PBE0-D3(BJ) run on the gas-phase reaction CH2CCHCHCHCCH → CHCCHCCHCCH + H2 (remark: the same calculation in ωB97M-V missed its lab check on main-group barriers) finished: activation enthalpy at 298 K (one step) = 359.3 kJ/mol, activation entropy at 298 K and 1 bar (one step) = 0 J/(mol K)
r2SCAN-D4//ωB97X-D3(BJ) run on gas-phase abstraction Ru(EtCp)(dmpd) + F → Ru(CH3C(CH2)CHC(CH2)CH2)(EtCp) + HF, dmpd: 2,4-dimethylpentadienyl (remark: the same calculation in ωB97M-V missed its lab check on activation energies) finished: activation enthalpy at 298 K (from separated reactants, doublet path) = -157.3 kJ/mol